DFT results

At the r²SCAN+rVV10 level, a surface N atom (bonded to H and Si, and to Zr of the adsorbate; accepting an H bond from N; level with the adsorbate-free surface's top heavy atom) beside the adsorbed product of the step N-H* + Zr(NMe2)4 → N-Zr(NMe2)3* + HNMe2 on α-cristobalite SiO2(101) with 4.9 NH2 per nm² (coverage 0.61 per nm²) (remark: one of several forms of this termination; the surface is metastable, as it has a lower form; the product may have lower forms) shows an internuclear distance of the nitrogen-hydrogen bond of 1.02 Å, an internuclear distance of the nitrogen-silicon bond of 1.69 Å, a N–Zr bond length to the adsorbate of 2.13 Å and a H···A contact length of the accepted hydrogen bond (D = N) of 2.39 Å.

According to r²SCAN+rVV10, an N atom (bonded to H, and to 2 Si and 2 Ti of the surface) of intact adsorbed NH on bare TiSi2 (001) substrate (C54 phase) (adsorbed at a surface density of 0.64 × 10¹⁴ per cm²) (remark: the thin slab distorts; the surface is metastable, as it has a lower form) has an internuclear distance of the nitrogen-hydrogen bond of 1.02 Å, a distance from N to the nearest surface Si atom of 1.83 Å, a length of the longest bond from nitrogen to surface silicon of 1.84 Å, a distance from N to the nearest surface Ti atom of 2.44 Å, a length of the longest bond from nitrogen to surface titanium of 2.53 Å and a z − z(top heavy atom of the adsorbate-free surface) of 0.8 Å.

According to r²SCAN+rVV10, a surface N atom (bonded to H and Si, and to O of the adsorbate; 0.4 Å below the adsorbate-free surface's top heavy atom) beside reacted O3 (split into O (on N) and O2 (on Si)) on a-Si3N4 with 4.3 F/nm² and 4.3 NH/nm² (adsorbed at a surface density of 0.86 × 10¹⁴ per cm²) (remark: one small patch, and a learned potential made the glass; the surface is metastable, as it has a lower form; other products may be lower) has an internuclear distance of the nitrogen-hydrogen bond of 1.02 Å, an internuclear distance of the nitrogen-silicon bond of 1.77 Å and a N–O bond length to the adsorbate of 1.27 Å.

According to r²SCAN+rVV10, an N atom (in C6H16N, which has no bond to the surface; bonded to H and 3 C; donating an H bond to O) of reacted NEt3 (turned into C6H16N (with H from the slab, with no bond to the surface)) on TiO2(001) (anatase, hydroxylated, terminal OH at 4.7 nm⁻²) (adsorbed at a surface density of 0.78 × 10¹⁴ per cm²) (remark: the real surface's full reconstruction is left out; other products may be lower) has an internuclear distance of the nitrogen-hydrogen bond of 1.08 Å, a smallest bonded N–C distance of 1.49 Å, a longest N-C bond distance of 1.50 Å, a H-to-acceptor separation in the H bond donated to oxygen of 1.54 Å and a z − z(top heavy atom of the adsorbate-free surface) of 2.1 Å.

According to r²SCAN+rVV10, an N atom (bonded to 3 H, and to Hf of the surface; donating an H bond to O) of intact adsorbed NH3 on fluorinated (001)-oriented m-HfO2 slab with 7.6 bridge-bonded F atoms per nm² (adsorbed at a surface density of 0.95 × 10¹⁴ per cm²) (remark: one of several forms of this termination; the surface is metastable, as it has a lower form) has an internuclear distance of the nitrogen-hydrogen bond of 1.02 Å, a r(N_ads–Hf_surf) of 2.33 Å, a H-to-acceptor separation in the H bond donated to oxygen of 2.15 Å and a z − z(top heavy atom of the adsorbate-free surface) of 1.0 Å.